Computed values

| Formula | Symmetry | Method | Width of hyperbolic range [eV] | Mean interband ε2 from 800 to 2500 nm |
|---|---|---|---|---|
| InTlMg2 | R-3m | r2SCAN meta-GGA | 0.00 | 36 |